The band of the rock of CH3 bonded to C (mixed with the C-O stretch of O bonded to C and Hf; the 2nd highest in wavenumber of 5 such; 2 modes per cell) at the reacting site after the step O-H* + Hf(OiPr)4 → O-Hf(OiPr)3* + iPrOH on α-cristobalite SiO2(101) surface with 4.9 single silanol groups per nm² (1.6 nm² cell) was studied in r2SCAN+rVV10 (remark: such values missed their lab check in r2SCAN+rVV10; the product may have lower forms), where its intensity-weighted average harmonic wavenumber equals 1132 cm-1.